Ir4Co6NiPtAl4 [Fmmm]; SOGGA (remark: doubtful: it includes the strain energy of another functional's geometry); mixing energy relative to Ir$_{2}$Co$_{3}$NiAl$_{2}$ and Ir$_{2}$Co$_{3}$PtAl$_{2}$ in the Pmmm structure: 5.704 meV per atom